scalar-relativistic r²SCAN gives a single gas-phase pair of neutral Mo and Ir atoms (lowest-energy state found, classical scattering from the repulsive branch, as a function of c.m. collision energy) (remark: not checked against measurements) a momentum-transfer cross section at 100 eV of 4.82 Å², a momentum-transfer cross section at 300 eV of 3.29 Å², a momentum-transfer cross section at 1000 eV of 1.97 Å² and a momentum-transfer cross section at 3000 eV of 1.11 Å².
scalar-relativistic CCSD(T) predicts that a single gas-phase pair of neutral Ca and Os atoms (lowest-energy state found, classical scattering from the repulsive branch, as a function of c.m. collision energy) (remark: not checked against measurements; less sure, as one determinant describes the pair poorly) has a momentum-transfer cross section at 100 eV of 4.11 Å² and a momentum-transfer cross section at 300 eV of 2.64 Å².